{"compound": "K2OsO4", "space_group": "#189", "method": "r2SCAN", "enthalpy of formation [eV atom⁻¹]": -1.57}
{"compound": "Li3Ti3Cl14", "space_group": "P1", "method": "r2SCAN+U", "enthalpy of formation [eV atom⁻¹]": -1.84}